Simulation summary

At the r²SCAN + transition-state theory with r²SCAN vibrations level, Al2Ti (space group Cmmm) (0.2 at.% off stoichiometry on the Ti-rich side, lattice constants a < b) (remark: this method missed its lab check on diffusion in compounds; uses lower magnetic states in which it wasn't relaxed; a lower path may exist) shows an activation energy for net-transport (not tracer) diffusion of Ti along the b axis at 300 °C of 3.27 eV, a lg D of Ti parallel to b at 100 °C, mass-transport diffusivity rather than tracer diffusivity, D in cm² s⁻¹ of -47.6, a lg D of Ti parallel to b at 300 °C, mass-transport diffusivity rather than tracer diffusivity, D in cm² s⁻¹ of -32.2, a lg D of Ti parallel to b at 400 °C, mass-transport diffusivity rather than tracer diffusivity, D in cm² s⁻¹ of -27.9, a pre-exponential D0 for net mass transport of Ti along [010], non-tracer of 0.0003 cm²/s and an activation volume of the non-tracer, net-transport diffusivity of Ti in the [010] direction of 0.86 atomic volumes. At the r²SCAN+rVV10//rev-vdW-DF2 level, Mo(NH3)Br4/β-Mo2N(001) (mixed Mo/N termination) (remark: the same calculation in rev-vdW-DF2 missed its lab check; may include the slab's own magnetism) shows a formation energy referenced to solid Mo and gas-phase HBr, NH3 and H2 of -8.81 eV.